{"compound": "Ti3Co2Rh", "space_group": "P4/mmm", "method": "DFT (r2SCAN)", "magnetic moment [μ_B/atom]": 0.41}
{"compound": "CsCr(NH3)6(ClO4)2Cl2", "space_group": "R-3", "method": "r2SCAN+U+rVV10", "magnetic moment [μ_B/atom]": 0.08}
{"compound": "CaSc5", "space_group": "Cm", "method": "DFT (r2SCAN)", "magnetic moment [μ_B/atom]": 0.00}
{"compound": "Ca2FeO3Br", "space_group": "P4/nmm", "method": "r2SCAN+U+rVV10", "magnetic moment [μ_B/atom]": 0.00}
{"compound": "Ti4CrCo3", "space_group": "P4/mmm", "method": "DFT (r2SCAN)", "magnetic moment [μ_B/atom]": 0.13}
{"compound": "Sc11Pd4Ga9", "space_group": "Cmmm", "method": "DFT (r2SCAN)", "magnetic moment [μ_B/atom]": 0.01}
{"compound": "C8H14CuN4O6", "space_group": "P21", "method": "r2SCAN+rVV10", "magnetic moment [μ_B/atom]": 0.03}
{"compound": "YCd2", "space_group": "P6/mmm", "method": "DFT (r2SCAN)", "magnetic moment [μ_B/atom]": 0.07}